First-principles data

compound  functional  remark  0 K bond dissociation energy [eV]
cleavage of the BH–I bond in gas-phase BHI  CCSD(T)//ωB97X-D3(BJ)  not checked against measurements  2.66